Relaxed structures from a DFT study of interstitial Ag in ScAl7N8 (Cm)

They can include metastable forms and reference structures, such as a clean host or a free molecule. Learned potentials proposed many of the starting structures, and made any amorphous part.

A periodic cell (AgAl56N64Sc8, charge +3), relaxed in r2SCAN:
129
Lattice="-10.0372 -6.3218 -0.0035 10.0372 -6.3218 0.0035 0.0141 -6.3218 10.9645" pbc="T T T"
Al 0.065 -9.512 0.019
N 2.029 -9.493 0.02
N -7.964 -6.349 0.002
Sc -0.015 -6.335 0.001
N 2.044 -6.318 0.003
Al 4.985 -6.274 0.012
N 1.989 -3.16 0.001
N -2.964 -2.897 0.026
Sc 0 -0.056 0.018
Ag -2.913 -4.927 0.315
Al 2.564 -11.097 0.93
Al 7.431 -7.64 0.929
N -5.51 -4.881 0.936
Al 2.551 -4.754 0.945
Al -2.438 -11.032 0.969
N -0.55 -11.014 0.985
Al -2.419 -8.059 0.987
N -0.546 -8.02 0.994
Al -7.497 -7.922 0.963
N -5.655 -7.878 1.025
Al 2.538 -7.877 0.957
N 4.428 -7.763 1.005
N 4.414 -4.814 1.005
N -0.537 -4.59 0.981
N -0.702 -1.778 1.051
Al -1.704 -3.385 1.759
N 1.979 -11.06 2.743
Al -4.948 -4.758 2.739
Al 0.056 -14.199 2.795
Al -4.985 -11.074 2.754
N -3.069 -11.083 2.763
Al 0.062 -11.049 2.753
Al 0.057 -7.952 2.764
N -8.112 -7.928 2.768
Al -4.972 -7.896 2.755
N -3.06 -7.887 2.759
N 1.96 -7.924 2.768
Al 5.017 -7.871 2.762
N 6.971 -7.905 2.762
Al 0.117 -4.827 2.801
N 1.965 -4.731 2.769
N -3.026 -4.637 2.789
N -0.751 -3.192 3.443
N -5.613 -6.315 3.524
Al 2.538 -12.645 3.647
N -0.616 -9.504 3.55
Al -2.42 -6.298 3.637
N 4.409 -6.314 3.563
Al -2.429 -12.615 3.696
N -0.519 -12.642 3.676
Al -7.427 -9.484 3.672
N -5.525 -9.483 3.678
Al -2.501 -9.488 3.667
Al 2.594 -9.493 3.664
N 4.529 -9.485 3.666
N -0.506 -6.349 3.666
Al 2.532 -6.339 3.663
Al 7.329 -9.434 3.875
Sc -0.017 -3.175 5.438
N -2.951 -12.651 5.505
Al 0.049 -12.653 5.528
N 1.99 -12.654 5.49
Sc -5.031 -12.642 5.502
N -7.991 -9.491 5.473
Al -4.977 -9.484 5.525
N -3.022 -9.489 5.519
Sc -0.003 -9.493 5.494
N 2.072 -9.497 5.478
Sc -5.019 -6.327 5.476
N -2.943 -6.308 5.46
Al 0.044 -6.328 5.524
N 1.989 -6.321 5.501
Al 4.98 -9.492 5.56
N 6.942 -9.478 5.628
Al -2.46 -14.208 6.448
Al 2.553 -14.246 6.426
Al -7.485 -11.05 6.429
Al -2.466 -11.077 6.444
Al 2.543 -11.066 6.433
Al -2.464 -7.876 6.411
Al 2.535 -7.92 6.426
N -0.577 -14.164 6.46
N -0.592 -11.174 6.483
Al 7.57 -11.096 6.456
N -5.595 -10.966 6.486
N 4.418 -10.994 6.483
N -5.602 -7.997 6.465
N 4.407 -7.992 6.475
N -0.584 -7.806 6.468
N -0.579 -4.821 6.465
N -3.096 -14.295 8.209
Al 0.05 -14.235 8.226
N 1.943 -14.216 8.237
Al -9.998 -11.08 8.23
N -8.099 -11.081 8.236
Al 0.035 -11.096 8.227
N 1.93 -11.084 8.243
Al 5.048 -11.056 8.232
N 6.958 -11.058 8.239
Al -4.996 -7.91 8.22
N -3.081 -7.889 8.227
Al 0.035 -7.875 8.214
N 1.926 -7.904 8.235
Al 5.03 -7.943 8.22
Al -5.013 -11.055 8.25
N -3.083 -11.058 8.323
Al -2.49 -12.75 9.031
N -0.625 -12.665 9.033
N -5.636 -9.475 9.027
N 4.401 -9.496 9.035
Al -2.423 -15.835 9.135
Al 2.515 -15.808 9.109
Al -7.483 -12.659 9.109
N -5.583 -12.671 9.11
Al 2.574 -12.649 9.131
N 4.484 -12.645 9.146
Al 7.532 -12.62 9.106
N -0.525 -9.479 9.124
Al 2.53 -9.491 9.098
Al -2.423 -9.413 9.118
N -0.614 -6.325 9.058
N -0.508 -15.814 9.152
N -3.179 -13.136 10.802
Al -5.128 -12.785 10.939
N 6.959 -12.517 10.939
Al 0.134 -9.474 10.879
N -2.919 -15.87 10.956
Sc 4.954 -15.743 10.962
Sc 5.045 -9.499 10.961

A periodic cell (AgAl28N32Sc4, atomic moments summing to 0.5 μB), relaxed in r2SCAN with forces of up to 0.29 eV/Å left:
65
Lattice="-5.0116 6.3218 5.4805 5.0116 6.3218 -5.4805 -5.0257 6.3218 -5.484" pbc="T T T"
Al 0.024 11.082 -8.194
N -0.737 9.456 -7.494
N -0.601 12.64 -7.33
Al -2.486 12.66 -7.304
Al -2.675 9.542 -7.106
Al -4.778 15.984 -5.58
N -2.86 6.369 -5.522
Al -0.035 6.356 -5.494
N 1.907 6.41 -5.522
N 2.103 9.362 -5.519
Sc 0.033 9.513 -5.519
Al -0.075 12.525 -5.484
N -2.988 12.618 -5.479
N -2.85 15.749 -5.539
Sc -4.951 18.793 -5.503
Al -5.051 9.446 -5.428
N -3.116 9.502 -5.346
Al 2.578 7.878 -4.55
Al -2.447 14.177 -4.554
N -5.588 7.912 -4.51
Al -2.47 7.904 -4.521
N -0.588 7.859 -4.527
N -5.61 10.982 -4.514
Al -2.514 11.076 -4.477
N -5.329 14.475 -4.481
N -0.658 11.083 -4.446
N -5.831 17.196 -4.376
N -3.099 4.65 -2.883
Al -4.981 7.89 -2.758
Al 0.018 7.881 -2.763
N 1.931 7.882 -2.752
Al -0.002 4.756 -2.74
N 1.9 4.752 -2.698
N -3.078 7.887 -2.714
Al -4.973 11.039 -2.75
N -3.08 11.06 -2.685
Al 0.057 11.058 -2.695
Al -4.842 14.18 -2.706
N -2.995 14.218 -2.725
N -0.645 6.313 -1.961
N -5.594 9.467 -1.979
Al -2.405 3.146 -1.857
Al -2.533 6.217 -1.95
Al -7.467 9.476 -1.908
N -5.523 12.646 -1.871
Al -7.435 12.69 -1.885
N -0.583 12.651 -1.93
N -0.503 3.165 -1.83
N -0.526 9.439 -1.844
Al -2.425 9.485 -1.792
Al -2.457 12.642 -1.839
N -3.285 5.711 -0.319
Sc -0.054 6.383 0.002
Sc -5.042 9.439 -0.009
N -2.949 9.671 0.038
Ag -2.806 7.543 0.432
Al -7.45 11.066 0.822
Al -2.461 4.608 0.895
Al -2.66 11.269 0.919
N -5.578 7.729 0.989
N -5.558 11.165 0.961
Al -1.654 9.215 1.669
N -3.038 4.758 2.703
Al -4.936 7.885 2.74
N -3.015 8.023 2.833

A periodic cell (AgAl28N32Sc4, charge +2, atomic moments summing to 0.8 μB), relaxed in r2SCAN with forces of up to 0.11 eV/Å left:
65
Lattice="-5.0116 6.3218 5.4805 5.0116 6.3218 -5.4805 -5.0257 6.3218 -5.484" pbc="T T T"
Al 0 11.082 -8.237
N -0.635 9.513 -7.454
Al -2.515 9.58 -7.455
N -0.54 12.648 -7.3
Al -2.44 12.676 -7.339
N -3.247 9.974 -5.802
Sc -4.973 6.399 -5.491
Sc -0.044 9.503 -5.5
N 2.044 9.529 -5.5
N -2.993 12.74 -5.535
N -3.107 15.725 -5.534
N -2.886 6.243 -5.41
Al 2.553 7.959 -4.572
Al -2.489 11.22 -4.579
Al -2.484 14.23 -4.557
N -0.416 7.766 -4.487
N -5.582 8.09 -4.503
Ag -2.897 8.503 -4.488
N -5.674 11.063 -4.509
N -0.618 11.176 -4.495
N -5.643 14.319 -4.532
N -5.556 17.336 -4.534
Al -1.648 6.548 -3.862
Al 0.054 4.746 -2.758
N -3.084 4.776 -2.76
N 1.931 4.845 -2.841
Al -4.996 11.082 -2.772
N -3.085 11.063 -2.762
Al -4.999 14.266 -2.78
N -3.096 14.26 -2.761
Al -5.031 7.939 -2.695
N 1.999 7.931 -2.743
Al 0.142 8 -2.709
Al 0.025 11.119 -2.733
N -3.112 7.839 -2.505
N -0.752 6.369 -2.088
Al -2.482 3.17 -1.855
N -0.594 3.202 -1.899
Al -7.504 9.514 -1.858
N -5.627 9.532 -1.92
N -5.526 12.679 -1.86
Al -2.473 12.673 -1.897
N -0.602 12.685 -1.944
Al -2.442 9.504 -1.802
N -0.536 9.515 -1.844
Al -7.434 12.677 -1.795
Al -2.665 6.272 -1.635
Al -0.112 3.294 -0.063
Sc -0.039 6.358 -0.075
Al -4.838 12.666 -0.117
N -2.959 12.677 -0.05
Al -5.041 6.355 0.048
N -2.949 9.527 0.018
Al -0.024 9.486 -0.006
Sc -5.017 9.552 0.014
N -3.106 6.331 0.127
Al -7.663 10.882 0.863
Al -2.409 11.108 0.881
Al -2.515 4.755 0.999
N -5.615 7.87 0.969
Al -2.494 7.941 0.972
N -5.71 11.274 0.984
Al -4.988 7.92 2.732
N -3.084 4.782 2.799
N -3.081 7.928 2.787

A periodic cell (AgAl56N64Sc8, charge +2, atomic moments summing to 0.8 μB), relaxed in r2SCAN with forces of up to 0.19 eV/Å left:
129
Lattice="-10.0372 -6.3218 -0.0035 10.0372 -6.3218 0.0035 0.0141 -6.3218 10.9645" pbc="T T T"
N -2.953 -9.487 0.011
Al 0.039 -9.485 0.048
N 1.978 -9.481 0.032
Sc 5.008 -9.476 0.028
N -7.987 -6.322 0.01
N 2.036 -6.327 0
N 7.012 -6.327 0.032
Sc 10.017 -6.326 0.013
N -2.954 -3.153 0.046
N 1.984 -3.168 0.029
Sc 5.004 -3.17 0.025
Al -5.047 -6.331 0.081
N -3.084 -6.346 0.134
Al 5.06 -6.328 0.052
Al 0.042 -3.163 0.057
Al -2.474 -11.06 0.964
Al 2.539 -11.074 0.961
N -0.592 -10.966 0.995
N -0.573 -7.97 0.974
Al -7.506 -7.894 0.955
Al -2.46 -7.932 0.965
Al 2.544 -7.885 0.964
Al 7.566 -7.909 0.983
N -5.635 -7.827 0.996
N 4.429 -7.802 1.015
N -5.62 -4.825 1.001
Al 2.542 -4.767 0.96
N 4.428 -4.848 1.002
Al -2.474 -4.723 0.979
N -0.584 -4.677 0.981
N -0.59 -1.682 0.999
Al 0.034 -11.034 2.741
Al -4.995 -7.888 2.738
N -3.089 -7.858 2.708
Al 0.041 -7.903 2.749
Al 0.025 -1.61 2.744
N -3.084 -11.084 2.792
N 1.933 -11.053 2.771
N -8.12 -7.912 2.76
N 1.941 -7.911 2.773
Al 5.046 -7.875 2.776
N 6.961 -7.881 2.796
Al -4.989 -4.753 2.753
N -3.084 -4.751 2.758
Al 5.035 -4.761 2.764
Al 0.026 -4.742 2.754
N 1.924 -4.741 2.764
N -0.623 -9.474 3.548
Al -2.506 -9.431 3.547
N -5.63 -6.325 3.546
N -0.509 -12.642 3.649
Al 2.536 -12.65 3.622
Al -7.496 -9.486 3.634
N -5.605 -9.48 3.62
Al 7.522 -9.502 3.628
Al -2.447 -6.317 3.65
N 4.409 -6.316 3.599
N -0.623 -3.17 3.572
Al -2.418 -12.647 3.708
Al 2.574 -9.483 3.657
N 4.483 -9.483 3.663
N -0.531 -6.326 3.67
Al 2.52 -6.32 3.66
N -3.211 -9.043 5.212
Al 0.183 -12.656 5.387
Al -5.109 -9.389 5.44
Sc -0.002 -15.779 5.496
N 2.041 -12.659 5.489
Sc -4.957 -12.613 5.513
N 6.95 -9.609 5.458
N -7.97 -9.469 5.491
Sc -0.007 -9.488 5.481
N 2.069 -9.48 5.494
Al 4.994 -9.516 5.494
Sc -5.011 -6.321 5.473
N -2.942 -6.266 5.474
Al 0.053 -6.312 5.503
N 2.002 -6.312 5.516
N -2.864 -12.78 5.582
Al -2.634 -14.459 6.373
Al 7.589 -11.103 6.443
Al -7.479 -11.042 6.435
Al 2.559 -11.047 6.441
Al 2.57 -7.908 6.432
Al -2.442 -7.779 6.415
Al 2.563 -14.232 6.455
N -0.668 -14.058 6.507
N -0.409 -11.229 6.503
N 4.426 -10.985 6.486
N -5.564 -10.919 6.488
Ag -2.868 -10.498 6.529
N -5.63 -7.958 6.503
N 4.471 -7.991 6.466
N -0.565 -7.806 6.472
N -0.56 -4.812 6.472
Al -1.624 -12.465 7.121
N -3.061 -14.239 8.233
Al -9.983 -11.095 8.234
N -8.075 -11.078 8.248
Al 5.058 -11.055 8.239
N 6.971 -11.057 8.246
Al -4.975 -7.928 8.242
N -3.06 -7.941 8.236
Al 0.051 -7.877 8.236
N 1.959 -7.896 8.245
Al 5.027 -7.927 8.243
Al 0.067 -14.268 8.262
N 1.935 -14.206 8.261
Al -5.024 -11.058 8.296
N 2.001 -11.08 8.28
Al 0.151 -10.997 8.29
N -3.106 -11.149 8.5
N -0.743 -12.631 8.897
N 4.424 -9.488 9.043
N -0.617 -6.324 9.029
Al 7.537 -12.653 9.142
N -5.641 -9.475 9.052
Al -2.426 -15.842 9.167
N -0.513 -15.817 9.156
Al 2.522 -15.81 9.152
Al -7.461 -12.654 9.158
N -5.541 -12.668 9.173
Al 2.627 -12.652 9.168
N 4.528 -12.653 9.165
Al -2.415 -9.487 9.21
N -0.5 -9.475 9.167
Al 2.548 -9.469 9.154
Al -2.653 -12.723 9.342
Sc -0.012 -12.642 10.91

A periodic cell (AgAl28N32Sc4, atomic moments summing to 0.7 μB), relaxed in r2SCAN with forces of up to 0.20 eV/Å left:
65
Lattice="-5.0116 6.3218 5.4805 5.0116 6.3218 -5.4805 -5.0257 6.3218 -5.484" pbc="T T T"
Al 0.08 11.121 -8.296
N -0.37 9.498 -7.555
Al -2.209 9.438 -7.476
Al 2.401 9.491 -7.446
Al -2.396 12.64 -7.297
N -0.493 12.663 -7.333
Ag -4.005 10.146 -6.01
Sc -4.981 6.443 -5.471
N -2.889 6.382 -5.468
N -2.178 9.418 -5.484
Sc -0.072 9.486 -5.498
N 2.102 9.495 -5.49
Sc -5.009 12.562 -5.464
N -2.839 12.649 -5.472
Al -4.962 15.822 -5.468
N -3.012 15.825 -5.452
Al -2.426 14.227 -4.562
N -5.554 17.357 -4.568
Al 2.333 7.801 -4.455
Al -2.244 7.851 -4.506
Al -2.236 11.125 -4.501
N -5.574 14.317 -4.547
N -0.34 7.747 -4.433
N -5.812 7.964 -4.425
N -0.338 11.24 -4.444
N -5.923 11.094 -4.342
N 2.021 4.74 -2.765
N -3.063 4.802 -2.776
N -3.062 7.943 -2.785
Al -4.988 7.956 -2.76
N -3.049 11.062 -2.769
Al -4.928 14.193 -2.813
N -3.066 14.187 -2.782
Al 0.007 4.776 -2.722
Al -4.998 11.06 -2.745
Al 0.062 7.886 -2.645
N 1.937 7.89 -2.621
Al 0.048 11.112 -2.637
N -0.721 3.129 -1.927
N -0.643 6.34 -1.91
Al -2.509 6.363 -1.855
N -5.609 9.501 -1.923
Al -2.429 9.494 -1.857
Al -2.487 12.647 -1.856
N -0.613 12.687 -1.905
Al -7.495 9.5 -1.812
N -0.525 9.498 -1.824
Al -7.414 12.677 -1.806
N -5.506 12.666 -1.817
Al -4.969 6.402 -0.012
N -3.067 6.408 -0.031
Sc -4.972 9.504 0.004
N -2.906 9.5 -0.03
Al -4.941 12.604 0.011
N -3.035 12.598 -0.026
Al -1.032 3.198 0.137
Al -2.421 7.935 0.896
Al -7.452 11.107 0.917
Al -2.405 11.057 0.893
Al -2.746 4.884 1.041
N -5.566 7.85 0.981
N -5.58 11.157 0.986
Al -4.978 7.91 2.74
N -3.022 7.908 2.73
N -3.105 4.786 2.889

A periodic cell (AgAl28N32Sc4, charge +4, net moment 1 μB), relaxed in HSE06:
65
Lattice="-5.0116 6.3218 5.4805 5.0116 6.3218 -5.4805 -5.0257 6.3218 -5.484" pbc="T T T"
Al -0.09 11.149 -8.118
N -0.715 9.525 -7.398
Al -2.504 15.781 -7.384
Al -2.459 12.713 -7.299
N -0.552 12.703 -7.286
Al -2.631 9.601 -7.221
N 2.001 6.344 -5.486
Al 0.047 6.375 -5.46
Sc 0.017 9.461 -5.487
N 2.086 9.473 -5.493
Sc -4.972 12.683 -5.459
N -2.88 12.691 -5.471
N -3.01 6.28 -5.428
Al -4.982 9.492 -5.394
N -3.057 9.5 -5.41
N -2.508 15.783 -5.448
Al -2.487 7.881 -4.558
Al -2.46 11.095 -4.552
Al -2.06 14.097 -4.611
N -0.609 7.822 -4.514
Al 2.556 7.931 -4.537
N -5.605 7.964 -4.511
N -5.604 11.016 -4.517
N -0.588 11.137 -4.524
N -5.77 14.298 -4.49
N -5.638 17.203 -4.454
Ag -4.131 15.551 -3.828
N -3.097 4.658 -2.752
Al -5.005 7.922 -2.762
N -3.119 7.874 -2.762
Al -0.003 7.89 -2.756
Al -5.026 11.09 -2.769
N -3.131 11.11 -2.769
Al -0.012 11.065 -2.768
N -2.69 14.292 -2.825
Al 0.061 4.817 -2.685
N 1.94 4.819 -2.68
N 1.908 7.903 -2.737
Al -5.967 14.175 -2.647
N -5.62 9.501 -1.975
Al -2.583 9.494 -2.032
N -0.631 6.344 -1.897
N -0.661 9.487 -1.914
N -0.623 12.662 -1.938
N -0.398 3.188 -1.794
Al -2.492 6.343 -1.847
N -5.635 12.598 -1.779
Al -2.526 12.62 -1.844
Al -2.279 3.204 -1.741
Al -7.56 12.463 -1.723
N -2.875 9.512 -0.057
Al -0.953 9.452 -0.118
Sc -5.014 9.568 -0.056
Al -4.925 6.23 -0.017
N -3.02 6.24 -0.036
Sc -0.04 12.598 0.024
Al -2.447 4.703 0.94
Al -2.898 7.834 0.914
N -5.171 7.805 0.98
Al -2.605 11.129 1.008
Al -7.313 11.159 0.964
N -5.461 11.208 1.018
N -3.124 4.705 2.748
Al -4.911 7.895 2.838
N -2.934 7.86 2.845

A periodic cell (AgAl28N32Sc4, charge +2, net moment 1 μB), relaxed in HSE06 with forces of up to 0.10 eV/Å left:
65
Lattice="-5.0116 6.3218 5.4805 5.0116 6.3218 -5.4805 -5.0257 6.3218 -5.484" pbc="T T T"
Al 0.052 11.065 -8.217
N -0.734 9.449 -7.524
N -0.573 12.616 -7.353
Al -2.464 12.649 -7.327
Al -2.691 9.523 -7.092
Al -4.855 15.804 -5.566
Al -0.011 6.351 -5.478
N 1.939 6.429 -5.527
N 2.061 9.398 -5.521
Sc -0.007 9.469 -5.539
Al -0.11 12.522 -5.506
N -2.955 12.623 -5.496
N -2.961 15.801 -5.517
Sc -5.014 18.909 -5.47
Al -5.048 9.457 -5.422
N -3.112 9.483 -5.333
Al -2.435 14.193 -4.572
N -0.607 7.84 -4.52
N -5.599 7.934 -4.497
Al -2.486 7.874 -4.506
Al 2.555 7.915 -4.544
N -5.611 10.977 -4.499
Al -2.508 11.073 -4.485
N -0.648 11.069 -4.494
N -5.479 14.375 -4.489
N -5.705 17.184 -4.468
N -3.078 4.653 -2.827
Al 0.024 7.882 -2.762
Al 0.048 11.074 -2.764
N -3.008 14.225 -2.752
Al 0.026 4.748 -2.744
N 1.957 4.718 -2.745
Al -4.985 7.903 -2.731
N -3.07 7.894 -2.674
N 1.933 7.881 -2.745
Al -4.984 11.032 -2.734
N -3.08 11.069 -2.696
Al -4.864 14.145 -2.703
Al -2.49 6.215 -1.958
N -0.611 6.309 -1.938
Al -7.495 9.48 -1.891
N -5.618 9.469 -1.944
N -0.566 12.639 -1.925
Al -7.448 12.681 -1.869
Al -2.456 12.651 -1.861
Al -2.395 3.137 -1.847
N -0.486 3.157 -1.825
Al -2.406 9.522 -1.821
N -0.497 9.481 -1.841
N -5.535 12.632 -1.839
N -3.228 5.796 -0.244
Sc -0.002 6.321 0
Sc -5.012 9.49 -0.011
N -2.922 9.701 0.026
N -7.969 12.639 -0.018
Ag -2.837 7.64 0.344
Al -2.455 4.594 0.936
Al -7.435 11.067 0.88
Al -2.588 11.289 0.885
N -5.538 7.763 0.951
N -5.563 11.165 0.97
Al -1.691 9.226 1.733
N -3.06 4.762 2.727
Al -4.926 7.882 2.732
N -3.011 8.012 2.811

A periodic cell (AgAl28N32Sc4, charge +1), relaxed in HSE06:
65
Lattice="-5.0116 6.3218 5.4805 5.0116 6.3218 -5.4805 -5.0257 6.3218 -5.484" pbc="T T T"
Al -0.017 11.074 -8.167
N -0.597 9.483 -7.377
Al -2.485 9.483 -7.273
Al -2.417 12.682 -7.273
N -0.508 12.662 -7.284
Al 0.087 6.383 -5.455
N 1.99 6.379 -5.477
Sc 0.038 9.483 -5.452
N 2.099 9.482 -5.475
N -2.888 12.681 -5.457
Al -4.97 9.483 -5.442
N -3.019 9.483 -5.437
Sc -4.98 12.727 -5.444
Sc -4.98 18.882 -5.443
Al -2.436 7.88 -4.557
Al -2.437 11.086 -4.556
N -0.562 7.829 -4.481
Al 2.591 7.93 -4.537
N -5.567 7.95 -4.537
N -5.568 11.015 -4.536
N -0.562 11.137 -4.481
Al -2.185 14.118 -4.504
Ag -4.056 15.812 -4.541
N -5.796 14.298 -4.436
N -5.797 17.311 -4.436
Al -4.954 7.882 -2.784
N -3.076 7.852 -2.773
Al -4.954 11.084 -2.783
N -3.075 11.113 -2.773
N -3.038 4.733 -2.745
Al 0.036 7.903 -2.715
N 1.969 7.918 -2.709
Al 0.036 11.063 -2.715
Al -5.026 14.216 -2.688
N -3.038 14.233 -2.745
Al 0.08 4.779 -2.628
N 1.958 4.772 -2.612
N -5.466 9.483 -2.039
Al -2.621 9.482 -2.011
N -0.597 6.35 -1.877
Al -7.358 9.483 -1.885
N -0.679 9.483 -1.887
N -0.597 12.615 -1.877
Al -2.406 3.162 -1.81
N -0.502 3.161 -1.805
Al -2.478 6.319 -1.827
Al -7.428 12.606 -1.792
N -5.519 12.627 -1.805
Al -2.478 12.647 -1.828
Al -1.058 9.482 -0.074
Al -4.925 6.262 0.027
N -3.022 6.265 0.005
N -7.261 9.482 -0.01
Sc -5.101 9.482 -0.019
N -2.92 9.483 -0.035
N -7.898 12.607 0.024
Al -2.421 4.713 0.943
Al -2.674 7.807 1.033
Al -7.193 11.171 0.976
Al -2.676 11.158 1.033
N -5.334 7.746 1.052
N -5.332 11.219 1.051
N -3.042 4.727 2.772
Al -4.932 7.864 2.852
N -3.054 7.871 2.868

A periodic cell (AgAl28N32Sc4, net moment 1 μB), relaxed in HSE06:
65
Lattice="-5.0116 6.3218 5.4805 5.0116 6.3218 -5.4805 -5.0257 6.3218 -5.484" pbc="T T T"
Al 0.086 11.094 -8.295
Al -2.202 9.527 -7.477
N -0.364 9.469 -7.548
Al 2.402 9.475 -7.447
Al -2.404 12.61 -7.285
N -0.496 12.621 -7.298
Ag -4.006 8.83 -6.018
N -2.844 6.315 -5.469
Sc -5.009 6.417 -5.466
N -2.174 9.544 -5.487
Sc -0.076 9.48 -5.496
N 2.097 9.468 -5.486
Sc -4.984 12.522 -5.47
N -2.897 12.582 -5.467
Al -4.965 15.789 -5.465
N -3.015 15.783 -5.452
N -5.552 14.249 -4.568
Al -2.44 14.18 -4.566
N -5.572 17.301 -4.55
Al -2.236 7.84 -4.502
Al -2.244 11.111 -4.509
N -0.339 7.731 -4.445
Al 2.261 7.752 -4.435
N -5.809 10.997 -4.432
N -0.339 11.215 -4.437
N -5.927 7.868 -4.343
N -3.063 4.779 -2.783
N -3.047 7.903 -2.77
Al -4.989 11.008 -2.762
N -3.059 11.022 -2.784
Al -4.93 14.168 -2.815
N -3.06 14.163 -2.779
Al 0.032 4.734 -2.741
N 1.992 4.734 -2.748
Al -5 7.907 -2.746
Al 0.046 7.852 -2.636
N 1.905 7.858 -2.588
Al 0.063 11.079 -2.648
N -0.718 3.191 -1.921
Al -2.488 6.318 -1.854
N -0.611 6.278 -1.898
N -5.607 9.466 -1.919
Al -2.43 9.47 -1.855
N -5.504 12.623 -1.852
Al -2.506 12.603 -1.857
N -0.638 12.624 -1.908
Al -7.496 9.466 -1.811
N -0.525 9.468 -1.822
Al -7.408 12.651 -1.813
Al -4.941 6.362 0.01
N -3.035 6.37 -0.024
Sc -4.973 9.46 0.003
N -2.913 9.467 -0.028
Al -4.969 12.564 -0.009
N -3.067 12.554 -0.033
Al -1.037 3.116 0.137
Al -2.406 7.912 0.894
Al -2.421 11.03 0.898
Al -7.435 11.058 0.917
Al -2.677 4.845 1.025
N -5.578 7.812 0.982
N -5.561 11.11 0.977
N -2.991 7.907 2.717
Al -5.009 7.867 2.756
N -3.071 4.756 2.858

A periodic cell (AgAl28N32Sc4, charge -1), relaxed in HSE06:
65
Lattice="-5.0116 6.3218 5.4805 5.0116 6.3218 -5.4805 -5.0257 6.3218 -5.484" pbc="T T T"
Al 0.09 11.105 -8.356
N -0.413 9.509 -7.636
Al -2.248 9.447 -7.544
N -0.524 12.628 -7.388
Al -2.428 12.626 -7.337
Ag -4.218 9.803 -6.083
N -2.188 9.411 -5.617
Sc -0.076 9.473 -5.581
Al 0.079 6.338 -5.494
N -2.931 6.404 -5.505
N 2.159 9.545 -5.475
Sc -5.016 12.411 -5.469
N -2.884 12.616 -5.515
Al -4.963 15.811 -5.504
N -3.015 15.82 -5.468
Al -2.258 7.876 -4.568
Al -2.367 11.042 -4.607
Al -2.453 14.198 -4.595
N -5.54 14.273 -4.631
N -5.546 17.375 -4.637
Al 2.321 7.814 -4.482
N -0.354 11.188 -4.489
N -0.349 7.793 -4.447
N -5.853 7.953 -4.363
N -6.144 11.383 -4.097
Al -4.928 14.221 -2.869
N -3.052 4.788 -2.805
Al 0.03 4.781 -2.84
N 2.004 4.752 -2.821
N -3.06 7.939 -2.819
N -3.059 11.073 -2.79
N -3.065 14.214 -2.798
Al -4.985 7.936 -2.741
Al 0.038 7.881 -2.651
Al -5.003 11.135 -2.678
Al -0.043 11.091 -2.651
N 1.913 7.896 -2.638
N -0.622 3.126 -2.345
Al -2.429 3.178 -1.976
Al -2.496 6.341 -1.897
N -0.623 6.302 -1.931
N -5.613 9.516 -1.931
Al -2.468 9.492 -1.871
Al -7.416 12.664 -1.857
Al -2.497 12.673 -1.897
N -0.634 12.703 -1.948
Al -7.526 9.504 -1.821
N -0.578 9.477 -1.835
N -5.499 12.746 -1.788
Al -5.021 6.348 -0.096
N -3.128 6.423 -0.112
N -3.029 12.618 -0.057
Sc 0.009 0.178 -0.029
Sc -5.013 9.495 0.028
N -2.941 9.498 -0.045
Al -1.035 3.4 0.637
Al -2.394 7.902 0.828
Al -2.403 11.064 0.85
N -5.603 7.772 0.856
Al -7.463 11.124 0.878
N -5.594 11.221 0.881
Al -2.927 4.968 1.069
Al -4.956 7.855 2.593
N -3.002 7.868 2.639
N -3.218 4.768 2.941

A periodic cell (AgAl28N32Sc4, charge -2, net moment 1 μB), relaxed in HSE06 with forces of up to 0.18 eV/Å left:
65
Lattice="-5.0116 6.3218 5.4805 5.0116 6.3218 -5.4805 -5.0257 6.3218 -5.484" pbc="T T T"
Al 0.103 11.067 -8.347
N -0.387 9.457 -7.644
Al -2.227 9.457 -7.53
Al -2.393 12.598 -7.301
N -0.483 12.555 -7.297
Ag -4.204 9.457 -5.991
N -2.106 9.456 -5.626
Sc -0.043 9.457 -5.574
N -2.852 6.338 -5.476
Sc -4.971 6.603 -5.468
N 2.174 9.457 -5.454
Sc -4.971 12.311 -5.467
N -2.851 12.575 -5.475
Al -4.94 15.778 -5.466
N -2.989 15.778 -5.423
Al -2.307 7.894 -4.589
Al -2.307 11.019 -4.588
N -5.502 14.2 -4.63
Al -2.418 14.154 -4.559
N -5.502 17.357 -4.631
Al 2.174 7.714 -4.401
N -0.309 7.77 -4.431
N -0.31 11.143 -4.431
N -6.048 7.731 -4.149
N -6.048 11.183 -4.148
Al -4.909 14.168 -2.866
N -3.045 4.747 -2.771
N 2.048 4.745 -2.821
Al 0.083 4.755 -2.81
N -3.043 7.891 -2.782
N -3.044 11.022 -2.782
N -3.046 14.165 -2.771
Al -4.985 7.863 -2.667
Al -4.985 11.05 -2.666
Al 0.003 7.848 -2.603
Al 0.002 11.066 -2.603
N 1.852 7.862 -2.53
N -0.625 3.135 -2.396
Al -2.405 3.135 -1.958
Al -2.48 6.29 -1.869
N -0.618 6.25 -1.901
N -5.588 9.457 -1.861
Al -2.48 12.623 -1.87
N -0.618 12.663 -1.901
Al -7.507 9.457 -1.772
Al -2.455 9.457 -1.843
N -0.569 9.457 -1.798
Al -7.405 12.637 -1.822
N -5.495 12.68 -1.816
N -3.074 6.358 -0.064
N -3.074 12.555 -0.065
Al -4.969 6.295 -0.023
N -2.906 9.457 -0.013
Al -4.969 12.619 -0.023
Sc -4.981 9.457 0.106
Al -1.022 3.135 0.691
N -5.564 7.719 0.911
Al -2.354 7.86 0.851
Al -7.43 11.081 0.921
Al -2.354 11.054 0.852
N -5.564 11.195 0.911
Al -2.838 4.877 1.079
Al -4.929 7.837 2.67
N -2.964 7.847 2.659
N -3.16 4.729 2.951
